DFT results

PET-OMat-S (machine-learned potential) gives ZrNb3FeN5 [Imm2] a V/N of 11.0 Å^3/atom.
HSE gives C14 Laves phase URe$_2$ a density of states within about 0.4 eV of the Fermi energy of 1.180 states/eV per atom.
HSE gives hexagonal SiO$_2$ (silica) [P6$_2$22] a unit-cell parameter a of 5.064 angstrom, a c of 5.542 angstrom, a density of 2.432 g/cm3 and an average distance from each atom to its closest neighbor of 1.608 angstrom. Measurements on it find a = 5.01, c = 5.47 Å (β-quartz, high-temperature phase) and a density of 2.533 g/cm³ (high quartz (hexagonal, called α in source), high-temperature form).
DFT-LDA gives monoclinic Ge$_2$BiO$_3$ [C2/m] (remark: doubtful: it includes the strain energy of another functional's geometry) a ΔH$_f$ of -1.23 eV per atom.
r2SCAN+D3(BJ) gives monoclinic C$_4$H$_9$Cl$_2$F$_3$O$_3$PSeSb [P2$_1$/c] (cell parameters taken from C$_4$H$_9$Cl$_2$F$_3$O$_3$PSSb) (remark: doubtful: two programs disagree under rVV10) an effective mass of electrons of 2.05 m_0.
HSE gives KNbO3 [Amm2] (+1.5% shear strain between [001] and [100]) an energy relative to the unstrained structure of 0.720 meV/atom and a τ of 1.230 GPa.
HSEsol gives hexagonal ZrCo$_5$ [P6/mmm] (remark: doubtful) a V/N of 13.0 Å^3/atom.
r²SCAN predicts that tetragonal Nb$_5$CoSi$_2$ [P$\bar{4}$m2] has a calculated electronic band gap of 0.00 eV.
vdW-DF-cx predicts that monoclinic Rb$_2$LaYO$_4$ [P2/m] has a ΔH$_f$ of -2.93 eV per atom.
PET-OMAD-S (machine-learned potential) gives rhombohedral WZr$_2$Mo$_2$C$_5$ [R3m] a ΔH$_f$ of -0.33 eV per atom.
vdW-DF gives trigonal PbH$_2$S$_2$ [P$\bar{3}$m1] a C$_{33}$ of 17.01 GPa, a C$_{44}$ of 9.11 GPa and an isotropic Poisson ratio (VRH) of 0.328.
SG4 gives orthorhombic Bi$_2$TeO$_6$ [Cmce] an energy at which optical absorption first reaches 10 per micrometre of 2.636 eV, a R(589 nm) of 22.41 %, a refractive index at 589 nm of 2.797, an extinction coefficient at 589 nm of 0.053, a refractive index at 193 nm of 2.556 and an extinction coefficient at 193 nm of 1.387.
evGW0@r2SCAN gives α-CF4 [C2/c] (+1.5% biaxial strain in the (001) plane, other dimensions held) a calculated electronic band gap of 15.15 eV.
GW (G0W0 from PBE) predicts that chalcopyrite lithium aluminum telluride (cell parameters taken from LiGaTe$_2$) has a calculated electronic band gap of 3.22 eV.
optB86b-vdW gives Zr3VC3N [R3m] (remark: doubtful: it includes the strain energy of another functional's geometry) a ΔH$_f$ of -1.10 eV per atom.
MACE-MPA-0 (machine-learned potential) predicts that hexagonal SrTiB$_4$ [P6/mmm] (remark: without LO-TO splitting) has a highest optical phonon frequency at Γ of 666 cm-1.